Calculated properties

| Formula | Symmetry | Case | Method | ⟨d_NN⟩ [angstrom] | Extent of the slab's atomic coordinates along the surface normal [angstrom] | Shortest nearest-neighbor distance [angstrom] |
|---|---|---|---|---|---|---|
| (001)-oriented pyrite-type SiP₂ surface | Pa-3, #205 | film thickness 8.5 Å | DFT (PBEsol) | 2.216 | 7.275 | 2.158 |